Within r2SCAN+rVV10, a shorted capacitor of wurtzite AlN (0001) between IrAl(110) electrodes (8 cation planes thick, CsCl-type IrAl strained to fit the film, abrupt single-domain model, polarized from bottom to top, with one N moved from the film's outermost layer into the electrode at the bottom interface, one per 83 Å², neutral cell, planes counted from the interface that the polarization points away from) (remark: not checked against measurements; the electrode is strained by up to 5.8%; an electrode reconstructed; the defect may be spread over several sites) is found to have a local band energy relative to E<sub>F</sub> in cation plane 7, with the defect minus without of -0.05 eV.

Within transition-state theory with Eckart tunneling on r2SCAN-D4//ωB97X-D3(BJ), the gas-phase protolysis SnH2(CH3)2 + H2 → SnH3(CH3) + CH4 (remark: the same calculation in ωB97M-V missed its lab check on rates) is found to have a log₁₀ of the rate coefficient in cm³ molecule⁻¹ s⁻¹ at 100 °C in the high-pressure limit of -46.1, a log₁₀ of the rate coefficient in cm³ molecule⁻¹ s⁻¹ at 200 °C in the high-pressure limit of -39.8, a log₁₀ of the rate coefficient in cm³ molecule⁻¹ s⁻¹ at 300 °C in the high-pressure limit of -35.1 and a log₁₀ of the rate coefficient in cm³ molecule⁻¹ s⁻¹ at 400 °C in the high-pressure limit of -31.6.

Within transition-state theory with Eckart tunneling on PBE0-D3(BJ)//ωB97X-D3(BJ), the homogeneous gas-phase protolytic reaction between BBr<sub>2</sub>Cl and HCl producing BBrCl<sub>2</sub> and HBr (remark: the same calculation in ωB97M-V missed its lab check on rates) is found to have a log₁₀ of the rate coefficient in cm³ molecule⁻¹ s⁻¹ at 100 °C in the high-pressure limit of -22.6, a log₁₀ of the rate coefficient in cm³ molecule⁻¹ s⁻¹ at 200 °C in the high-pressure limit of -20.5, a log₁₀ of the rate coefficient in cm³ molecule⁻¹ s⁻¹ at 300 °C in the high-pressure limit of -19.2 and a log₁₀ of the rate coefficient in cm³ molecule⁻¹ s⁻¹ at 400 °C in the high-pressure limit of -18.2.

Within r2SCAN + harmonic transition-state theory, phosphorus diffusing interstitially in MoSi<sub>2</sub> (I4/mmm, no. 139) (migration through the Si site with P kicking out its occupant, in the [001] direction of maximum diffusivity) (remark: not checked against measurements; most of the impurity would be trapped at vacancies, so a measured diffusivity would be lower) is found to have a common logarithm of the diffusion constant in m² s⁻¹ at 100 °C of -23.2, a common logarithm of the diffusion constant in m² s⁻¹ at 400 °C of -15.6, a common logarithm of the diffusion constant in m² s⁻¹ at 800 °C of -12.0, an apparent activation energy of the diffusion coefficient at 400 °C of 1.28 eV and a log10 of the diffusion pre-exponential factor D<sub>0</sub> (m²/s) at 400 °C of -6.0.

Fe on Si's site in TaSi2 (P6222) was studied in r2SCAN, where its q<sub>Bader</sub>(Fe) equals 0.04 e, its local magnetic moment on Fe equals 2.71 μ_B, its relaxation volume ΔV<sub>rel</sub> equals 1.9 Å3, its shortest Fe-Si interatomic distance equals 2.54 Å and its shortest Fe-Ta interatomic distance equals 2.63 Å.

An N vacancy (0.3 Å outside the electrode's outer plane; nearest its centre are O at 1.1 Å, Ta at 2.0 Å and Ta at 2.1 Å) in a stack of TaN(001)/a-HfO<sub>2</sub>/TaN(001) stack with 4.8 extra O atoms per nm² was studied in PBEsol on r2SCAN geometries (remark: atoms' shifts narrowly missed their lab check; one small model of the interface; the stack has a lower, rebuilt form; includes a wider rearrangement of the stack; atoms move off their sites), where its defect-induced O 1s core-level binding-energy shift without final-state effects, for an individual atom 1.1 Å from the defect centre equals 1.21 eV, its defect-induced Ta 4f core-level binding-energy shift without final-state effects, for an individual atom 2.0 Å from the defect centre equals 0.32 eV, its defect-induced Ta 4f core-level binding-energy shift without final-state effects, for an individual atom 2.1 Å from the defect centre equals 0.08 eV, its defect-induced Ta 4f XPS binding energy shift in the initial-state approximation for an atom located 2.3 Å from the center of the defect, ranked 3rd of the 3 types there in descending order of value equals -0.60 eV, its defect-induced initial-state Ta 4f binding-energy shift for one atom 2.3 Å from the defect center (2nd highest value among 3 site types at that distance) equals -0.40 eV and its initial-state Ta 4f core-level shift (CLS) in binding energy due to the defect for a single atom at 2.3 Å from its centre (highest in value of 3 inequivalent sites there) equals 0.00 eV.

Within ωB97M-V//r2SCAN+rVV10, the reaction HfCl4* → Hf vacancy + HfCl4(g) at a top Hf atom (originally bonded to 6 F) on HfF<sub>4</sub>(-111) surface (surface unit cell of 1.78 nm²) (remark: not checked against measurements; a state may be metastable) is found to have a desorption energy of the etching product of 1.97 eV.

Within transition-state theory on r2SCAN+rVV10, the etch step SF4(g) → F (on 1 W) + SF3 (on 1 O) (SF4 breaking its S-F bond) on pristine monoclinic WO<sub>3</sub>(001) (surface unit cell of 1.08 nm²) (remark: not checked against measurements; a higher saddle may lie on the way) is found to have a log10(rate/s⁻¹) per free site, from the gas at 1 Torr and 250 °C of -3.1, a log10(rate/s⁻¹) per free site, from the gas at 1 Torr and 600 °C of -1.6, a common logarithm of the elementary-step rate constant in s⁻¹ at 25 °C, referenced to the adsorbed state of -9.6, a common logarithm of the elementary-step rate constant in s⁻¹ at 250 °C, referenced to the adsorbed state of -0.3 and a common logarithm of the elementary-step rate constant in s⁻¹ at 600 °C, referenced to the adsorbed state of 4.7.

a lone Ni atom adsorbed on Au(111) with both in-plane lattice constants expanded by 1.5% was studied in transition-state theory on PBEsol with r2SCAN+rVV10's prefactor (remark: not checked against measurements; only a scale, as the barrier is under 3 kT), where its jump rate per path along the easiest diffusion direction at 400 °C equals 2.3e+11 s⁻¹.

The reaction O-H* + O-Zn(OH)* → (O)2Zn* + H2O (condensation; following O-H* + ZnMe2 → O-ZnMe* + CH4 and then O-ZnMe* + H2O → O-Zn(OH)* + CH4; the grafted Zn is bonded to one O and two OH of the surface) on hydroxylated α-Al2O3(0001), with 15.3 bridging OH per nm² (1.37 nm² cell) was studied in HSE06-D3(BJ)//r2SCAN+rVV10 (remark: not checked against measurements), where its reaction barrier equals 1.14 eV and its E(TS) − E(adsorbed products) equals 0.13 eV.

Within LAK on r2SCAN geometries, an O atom (bonded to 1 In and 3 Zn; 3.22 Å from the defect) at interstitial H (charge -1; as H on metal; nearest metals Zn at 1.6 Å, Zn at 1.6 Å, Zn at 2.6 Å, Zn at 2.7 Å and Zn at 2.9 Å) in In-Zn-O in the amorphous phase (In:Zn at. ratio 1:5) (remark: such values missed their lab check; a learned potential made the glass; the structure isn't a minimum in HSE06; usually not the lowest form at this charge; includes a lasting rearrangement of the glass) is found to have a ¹⁷O quadrupolar coupling constant C_Q of -2.13 MHz.

A Ga atom (neighbours O at 1.91, 1.92 and 2.04 Å; H at 1.53 Å; nearest metal Ga at 3.15 Å; 1.53 Å from the defect) at an O vacancy with one H 2.5 Å away (charge -1; as H on metal; the missing O was bonded to 2 Ga and 1 Zn; the metals nearest to the vacant site are Ga at 1.4 Å, Zn at 1.6 Å, Ga at 2.9 Å, Ga at 3.4 Å and Zn at 3.4 Å) in amorphous In-Ga-Zn oxide (In:Ga:Zn = 2:3:1) was studied in r2SCAN ΔSCF (remark: not checked against measurements; a learned potential made the glass; metals trap two of the electrons, and in HSE06 such forms are almost never as stable as charge +1; without the cell's charged background, about 0.2 eV higher per unit of positive charge), where its ΔE<sub>B</sub>(Ga 2p) with respect to the pristine-film Ga average equals 0.26 eV.

Within rev-vdW-DF2 on r2SCAN+rVV10 geometries, the reaction Si-H + HBr → Si-Br + H2 of one molecule with one Si-H bond in hydrogenated amorphous silicon carbon nitride (SiCN:H) with 21 at.% H (model composition Si<sub>46</sub>N<sub>32</sub>C<sub>26</sub>H<sub>28</sub>) (at one typical bond of length 1.5 Å, where the Si under attack is bound to H at 1.50 Å and three C at 1.82, 1.84 and 1.88 Å, and the departing H to 1 Si) (remark: barely checked against measurements; the glass is a bond-switching model; other bonds change too; this glass's gap and easiest reactions may be those of defects; probably about 0.2 eV too low, to judge by coupled cluster on molecules) is found to have a ΔE‡ (relative to the separated gas molecule and glass) of 1.29 eV and an E<sub>a</sub> (from the molecule's lowest state next to the bond) of 0.37 eV.

Within RPBE//r2SCAN+rVV10, the reaction O-AlMe(OiPr)* + OH → O-Al(OH)(OiPr)* + Me (ligand's substitution by a radical; following O-H* + AlMe2(OiPr) → O-AlMe(OiPr)* + CH4; the grafted Al is bonded to one O and one OH of the surface) on α-cristobalite SiO<sub>2</sub>(101) with single silanols (one OH per surface Si) at 4.9 per nm² (surface cell area 1.63 nm²) (remark: not checked against measurements) is found to have a reaction energy after desorption of the gaseous product, relative to the separated reactants of -1.92 eV, an E(adsorbed products) − E(separated reactants), before desorption of -1.99 eV and an energy cost of desorbing the gaseous product from the surface of 0.06 eV.

thermal atomic layer deposition of Ni<sub>2</sub>Al<sub>3</sub> on the aluminum-terminated (10-11) surface of Ni<sub>2</sub>Al<sub>3</sub> from Ni(TMEDA)Cl<sub>2</sub> followed by Al(C<sub>2</sub>H<sub>5</sub>)<sub>3</sub> (doses: 10 Pa for 2 s then 100 Pa for 10 s, with 5 s purges, tmeda: tetramethylethylenediamine) was studied in a mean-field microkinetic model on optB88-vdW//rev-vdW-DF2 (worse than guessing on published processes) (remark: this model missed its lab check; the window may not be saturated; the precursor already loosens a ligand as it lands; the model has no sink for the precursor's carbon, so any that stays limits growth; no sign that the precursor is stable; saturation is unsure, as dense layers rebuild the surface; a dose's limit may be the assumed depth at some temperatures), where its ALD process window, max. temperature (50–400 °C scanned) equals 175 °C.

Within rev-vdW-DF2, the band of the scissor of NH2 bonded to Si (one mode per cell) at the reacting site after the step N-HfCl2(NH2)* + NH3 → N-HfCl(NH2)2* + HCl (earlier: HfCl4 binds at N-H and loses Cl as HCl, then NH3 replaces the grafted group's Cl with NH2, releasing HCl) on β-Si<sub>3</sub>N<sub>4</sub>(0001) with NH<sub>2</sub> and NH coverages of 6.0 and 6.0 nm⁻² (1.5 nm² supercell) (remark: not checked against measurements; the product may have lower forms) is found to have a surface-normal component of the infrared intensity per cell of 19 km/mol.

the bimolecular gas-phase exchange PtF<sub>6</sub> + Ga(CH<sub>3</sub>)<sub>3</sub> → Pt(CH<sub>3</sub>)F<sub>5</sub> + Ga(CH<sub>3</sub>)<sub>2</sub>F was studied in PBE0-D3(BJ)//ωB97X-D3(BJ) (remark: not checked against measurements; a species has a lower, rearranged form; strong spin-orbit coupling is left out; a species is a high-lying triplet, not what would really form), where its enthalpy change of the reaction at 298 K equals -225.0 kJ mol⁻¹.

Within r2SCAN, an additional He atom in a-Ta<sub>36</sub>Si<sub>14</sub>N<sub>50</sub> (in one cell, at the most stable site, with nearby atoms N 2.28, N 2.34, N 2.46, Ta 2.74, Ta 3.01, Ta 3.28, Ta 3.39 Å away, without zero-point energy) (remark: not checked against measurements; a learned potential made the glass) is found to have an incorporation energy at the most stable site per atom, relative to He gas of 0.67 eV.

A Hf atom (bonded to 6 O at 2.06 to 2.23 Å; 1.9 Å from the defect's centre; 1.5 Å into the monoclinic HfO2 from the interface) at an O vacancy (charge +1; spin moment 1 μB; 0.7 Å into the monoclinic HfO2 from the interface) in a stack of monoclinic HfO2(001) on amorphous SiO2 was studied in HSE06 ΔSCF (remark: atoms' shifts narrowly missed their lab check; one small model of the interface; the mean of any spin-split line; includes a move of the unpaired electrons, which photoemission may not show; the frozen core made Hf's shifts 21% too large in test molecules), where its defect-induced shift in the Hf 4f binding energy of the same atom equals 0.40 eV.

An In atom (neighbours O at 2.07, 2.09, 2.16, 2.20 and 2.38 Å; nearest metal Ga at 3.03 Å; 4.32 Å from the defect) at an O vacancy holding one H (charge 0; as H on metal; the missing O was bonded to 1 In and 2 Ga; nearest metals Ga at 1.7 Å, Ga at 2.1 Å, In at 3.0 Å, Ga at 3.2 Å and Ga at 3.3 Å) in amorphous In-Ga-Zn oxide (In:Ga:Zn = 1:4:1) was studied in HSE06 on r2SCAN geometries (remark: not checked against measurements; a learned potential made the glass; it may ionize in a larger cell; this method's Ga and In couplings were 30 to 70% too small in two measured radicals; the isotropic part lacks core polarization; this form is never the stable one in HSE06), where its ¹¹⁵In hyperfine tensor average (A<sub>xx</sub> + A<sub>yy</sub> + A<sub>zz</sub>)/3 equals 99.0 MHz, its ¹¹⁵In HFCC (smallest-magnitude principal component) equals 96.0 MHz, its intermediate-magnitude principal value of the ¹¹⁵In hyperfine tensor equals 98.0 MHz and its ¹¹⁵In A-tensor principal value (largest by absolute value) equals 103 MHz.

Within r2SCAN ΔSCF on r2SCAN+rVV10 geometries, a B atom (in B2H6; bonded to 3 H, and to N of the surface) of reacted B2H6 (rearranged) on bare AlN(10-10) surface (coverage = 1.08/nm2) (remark: not checked against measurements; other products may be lower) is found to have a ΔE<sub>B</sub>(B 1s) relative to B coordinated by 4 H and one B in B<sub>2</sub>H<sub>6</sub> gas of -1.91 eV, an initial-state B 1s binding energy shift with respect to B bound to 4 H and another B in gaseous B<sub>2</sub>H<sub>6</sub> of 0.13 eV and a final-state contribution to the B 1s core-level shift relative to B bonded to 4 H and B in gas-phase B<sub>2</sub>H<sub>6</sub> of -2.04 eV.

Within r2SCAN-D4//ωB97X-D3(BJ), an intermediate of the gas-phase ligand exchange Ti(N(CH3)2)2Cl2 + BH3 → TiH(N(CH3)2)Cl2 + BH2N(CH3)2 (singlet state, after bond formation but before bond cleavage) (remark: not checked against measurements) is found to have an enthalpy relative to the separated reactants at 298 K of -169.7 kJ mol⁻¹.

Within HSE06, a substitutional lithium impurity at the boron site in cubic BAs is found to have a PL band width W(300 K) for electron capture by the -1 state of 0.28 eV.

An O atom (bonded to 3 In and 1 Ga; 3.00 Å from the defect) at an O vacancy with one H 3.6 Å away (charge -1; as H on metal; the missing O was bonded to 3 In and 1 Ga; the metals nearest to the vacant site are Ga at 1.3 Å, In at 1.7 Å, In at 2.6 Å, In at 2.6 Å and In at 3.7 Å) in In-Ga-O in the amorphous phase (In:Ga at. ratio 3:1) was studied in LAK on r2SCAN geometries (remark: such values missed their lab check; a learned potential made the glass; metals trap two of the electrons, and in HSE06 such forms are almost never as stable as charge +1), where its ¹⁷O quadrupolar coupling constant C_Q equals 2.79 MHz.

Within r2SCAN with semicore states, an O atom (bonded to 3 In at 2.08 to 2.12 Å) in In-Zn-O in the amorphous phase (In:Zn at. ratio 5:1) (quenched sample no. 6, free of defects) (remark: such values missed their lab check; a learned potential made the glass) is found to have a ¹⁷O quadrupolar coupling constant C_Q of 4.06 MHz.

Within PBEsol ΔSCF on r2SCAN+rVV10 geometries, a C atom (in C9H24N3Zr; bonded to 3 H and N; one of 3 alike) of the adsorbed product of the step Zr(NEtMe)4 → Zr(NEtMe)3* + NEtMe* on bare TiN(100) surface (coverage = 0.86/nm2) (remark: not checked against measurements; the product may have lower forms; the hole is probably overscreened in this small cell) is found to have a core-level C 1s binding-energy shift (relative to C bonded to 3 H and N in gaseous Zr(NEtMe)4, a mean over 4 such atoms, after adding the adsorbate-free surface's work function) of -1.35 eV.

Within r2SCAN with semicore states, an O atom (bonded to 2 In and 1 Zn at 1.94 to 2.31 Å) in In-Zn-O in the amorphous phase (In:Zn at. ratio 2:1) (quenched sample no. 3, free of defects) (remark: such values missed their lab check; a learned potential made the glass) is found to have a ¹⁷O quadrupolar coupling constant C_Q of 4.89 MHz.

polar orthorhombic (Pca21) Hf<sub>0.5</sub>Zr<sub>0.5</sub>O<sub>2</sub> with N on 3.12% of the anion sites and compensating vacancies on 1.56% of the O sites (coherent with the (111) plane of the polar phase at 0% biaxial strain, in its own most stable orientation, one SQS supercell (Hf<sub>16</sub>Zr<sub>16</sub>O<sub>61</sub>N<sub>2</sub>)) was studied in PBEsol (remark: not checked against measurements), where its ΔE relative to the polar Pca2_1 film equals 0.0 meV per formula unit.

Within PBEsol + non-self-consistent spin-orbit coupling on rescaled r2SCAN geometries, a freestanding 1.14-nm-thick (001)-oriented thin film of TaP (I4<sub>1</sub>md, no. 109) (asymmetric slab of 8 atomic layers, ordered F adlayer (9 atoms/nm²) on the Ta-terminated top surface) is found to have a N(E<sub>F</sub>) per atom of the conductor of 0.376 states/(eV atom).

Within r2SCAN, a substitutional aluminum impurity at the zinc site in ZnTe (+1 charge state, T<sub>d</sub> symmetry) is found to have a mean bond length d_Al–Te from the defect Al to its 4 nearest Te atoms (64-atom host supercell, 1×1×1 k-mesh) of 2.646 Å and a total spin magnetic moment of 0 μ_B.

Sb-doped rutile TiO<sub>2</sub> (4 Sb on Ti sites and 1 Ti vacancy per 12 formula units) (most stable arrangement identified, unstressed, Pmm2 (No. 25)) was studied in HSE06 on r2SCAN+rVV10 geometries (remark: not checked against measurements; the rutile cell can't hold a distortion that may lower it), where its computed band-gap energy equals 3.53 eV.

aqueous-phase oxidation of the Si-Si bond of SiH<sub>3</sub>-SiH<sub>3</sub> (Si cluster model) by HO<sub>2</sub>⁻ (stepwise oxidation mechanism, +1 explicit H2O, 1 M etchant) was studied in PBE0-D3(BJ)/SMD//B3LYP-D4 (remark: this method missed its lab check; with so few waters the separated reactants lie too high, so the etchant seems too reactive), where its free energy of the pre-reaction complex with respect to the isolated reactants at 25 °C equals 29.6 kJ mol⁻¹, its Gibbs free energy of the intermediate (bond intact) relative to the separated reactants at 25 °C equals 12.1 kJ mol⁻¹, its free energy of the second transition state (formation of the Si-O bond with cleavage of the Si-Si and O-O bonds) with respect to the isolated reactants at 25 °C equals 29.8 kJ mol⁻¹ and its ΔG<sub>PC</sub> relative to isolated reactants (T = 25 °C) equals -486.7 kJ mol⁻¹.